Simulation summary

With r²SCAN+U, we obtain for NiMgO2 (P4/mmm) a volume of 9 Å^3/atom.
With r²SCAN+rVV10, we obtain for Zr6ReTe2 (P-62m) a volume of 22 Å^3/atom.
With PBEsol, we obtain for ScBr3 (R-3c) a volume of 28 Å^3/atom.
Calculations on TmLuO3 (R-3) with HSE06+D3 yield a volume of 13 Å^3/atom.
With r2SCAN, we obtain for RuMoB (Pmma) a volume of 12 Å^3/atom.
Calculations on Rh2GaScO6 (R3) with r2SCAN yield a volume of 11 Å^3/atom.
Calculations on La5Ru4As2P2O6 (I4/mmm) with r2SCAN yield a volume of 18 Å^3/atom.
Calculations on HgAl2Si3As4 (C2) with r²SCAN+rVV10 yield a volume of 23 Å^3/atom.